single Ir adatom at an A-type step on Ir(111) with 50% Sn in the edge row, at every other site; transition-state theory on PBEsol with r2SCAN+rVV10's prefactor (remark: the same calculation in r2SCAN+rVV10 missed its lab check on barriers; the adatom is metastable, as it's lower once it enters or rearranges the surface; the added element's arrangement is assumed); rate per path of descending the step by a hop (25 °C) 1e-05 s⁻¹; rate per path of descending the step by a hop (100 °C) 0.033 s⁻¹; rate per path of descending the step by a hop (250 °C) 330 s⁻¹; rate per path of descending the step by a hop (400 °C) 55000 s⁻¹
Cu self-adatom at a close-packed step on Cu(100), Ag impurities filling alternate edge positions; transition-state theory on RPBE with r2SCAN+rVV10's prefactor (remark: the same calculation in r2SCAN+rVV10 missed its lab check on barriers; the adatom is metastable, as it's lower once it enters or rearranges the surface; the added element's arrangement is assumed); rate per path of descending the step by a hop (25 °C) 14 s⁻¹; rate per path of descending the step by a hop (100 °C) 2900 s⁻¹; rate per path of descending the step by a hop (250 °C) 1.2e+06 s⁻¹; rate per path of descending the step by a hop (400 °C) 3.6e+07 s⁻¹